Computed values

We ran PBE on Cu2InScO4 [P-3m1] and found that its volume is 14 Å³/atom.